Computed values

We ran r2SCAN+rVV10 on a single palladium atom on the (100) face of iridium and found that its nearest Ir neighbor distance in the transition-state geometry of the most favorable hop is 2.49 Å, its adatom height at the transition state of the easiest hop, relative to the clean surface's outermost atom is 2.05 Å, its atoms-in-molecules (AIM) charge at the saddle point of the minimum-barrier hop is 0.06 e and its magnitude of the adatom's Hirshfeld magnetic moment (spin only) at the easiest hop's transition state is 0.00 μ_B.